Computed values

Compound & Symmetry & System & Functional & Remark & Result \\
\hline
AgCuSO4 & Fdd2, No. 43 & NSP calculation & HSE06 & - & calculated minimum direct energy gap 3.10 eV; ρ 4.43 g/cc \\
cubic tricobalt tetraselenide & - & - & r2SCAN & the magnetic order is undecided & maximum local magnetic moment 2.05 μB; net magnetization 0.00 T \\